{"formula": "AgBa2Li3Y2", "sg": "I4mm, no. 107", "xc": "GGA-PBEsol", "formation energy [eV per atom]": 0.04}
{"formula": "Be2Cd2HgTe5", "sg": "R3m, no. 160", "xc": "r²SCAN", "formation energy [eV per atom]": -0.36}
{"formula": "Al2GaInN4", "sg": "Cm, no. 8", "xc": "r2SCAN+D3(BJ)", "remark": "doubtful: it includes the strain energy of another functional's geometry", "formation energy [eV per atom]": -0.99}
{"formula": "ReFeCo", "sg": "P3m1", "xc": "PET-OMat-S (machine-learned potential)", "formation energy [eV per atom]": 0.18}
{"formula": "Au3BaGe", "sg": "I4mm, no. 107", "xc": "r²SCAN", "formation energy [eV per atom]": -0.56}
{"formula": "AgLaTe", "sg": "P4/nmm, no. 129", "xc": "PET-OMat-S (machine-learned potential)", "formation energy [eV per atom]": -0.93}
{"formula": "Al2CuNi3Ti2", "sg": "P-4m2, no. 115", "xc": "HSE", "formation energy [eV per atom]": -0.56}
{"formula": "AlGa2N2P", "sg": "Imm2, no. 44", "xc": "OFR2", "remark": "doubtful: it includes the strain energy of another functional's geometry", "formation energy [eV per atom]": -0.58}